First-principles data

Calculations on PdFeSbO₅ (Imma, orthorhombic) with r2SCAN+U+rVV10 yield a heat of formation of -1.19 eV/atom.